DFT (r2SCAN) gives HgMn3SeTe3 (P3m1, #156) (remark: not the ground state) a calculated band gap of 0.4 eV.

r2SCAN+rVV10 predicts that RbAg2AuS2 (C2/m, #12) (+0.8% biaxial strain in the (010) plane) has a calculated band gap of 1.8 eV.